First-principles data

We ran WC on tetragonal Li2LuCl5 (lithium lutetium chloride) (I4/m) (-0.75% uniaxial strain along [110]) (remark: doubtful) and found that its mean electron effective mass is 1.12 electron masses.

We ran GGA-PBE on GeZr3O8 (Pmm2) and found that its formation energy is -2.84 eV per atom.

We ran GGA-PBE on trigonal TaWN2 (tantalum tungsten nitride) (P3m1) (+1% biaxial strain in the (11-20) plane) and found that its lattice constant a is 3.076 Å, its lattice constant c is 6.263 Å, its density is 12.86 g/cm³, its mean distance to the nearest neighbour is 1.988 Å, its shortest distance from W to its first shell of neighbours is 1.974 Å and its longest distance from W to its first shell of neighbours is 2.116 Å.

When orthorhombic MnNiF4 (manganese nickel fluoride) (Cmmm) (+2% biaxial strain in the (001) plane, other dimensions held) is calculated with GGA-PBEsol, the mean electron effective mass is 2.44 electron masses.

When orthorhombic O4SiSn (Pmn2_1) (-1.2% biaxial strain in the (001) plane) is calculated with GGA-PBE, the longest distance from Si to its first shell of neighbours is 1.904 Å and the strain normal to the (001) plane is 1.299 %.

When triclinic KCuMnF6 (potassium copper manganese fluoride) (P-1) is calculated with PBE+U, the formation energy is -2.56 eV per atom.

When Ga3NPAs (Imm2) is calculated with GGA-PBEsol, the calculated band gap is 0.00 eV.

We ran rev-vdW-DF2 on D022 tantalum trialuminide (-2% uniaxial strain along [110]) and found that its density of states within about 0.2 eV of the Fermi level is 0.149 states/eV per atom.

When cubic AgIn intermetallic (Pm-3m) is calculated with GGA-PBEsol (remark: doubtful), the mean Fermi velocity is 12.00 10⁵ m/s.

When trigonal Al2NP (P3m1) (+2.4% biaxial strain in the (10-10) plane) is calculated with GGA-PBEsol, the energy relative to the unstrained cell is 11.78 meV/atom and the mean in-plane stress, positive in tension is 5.338 GPa.

We ran GGA-PBEsol on orthorhombic O8SiSn3 (Immm) and found that its hole mass (harmonic mean over directions) is 1.379 m_e, its shear modulus (Hill average) is 90.26 GPa and its Young's modulus (Hill average) is 236.1 GPa.

We ran GGA-PBEsol on CsCl-type CuZr (+1% uniaxial strain along [110], other dimensions held) and found that its density of states within about 0.2 eV of the Fermi level is 1.358 states/eV per atom, its mean Fermi velocity is 3.026 10⁵ m/s, its energy relative to the unstrained cell is 0.831 meV/atom and its uniaxial stress, positive in tension is 1.737 GPa.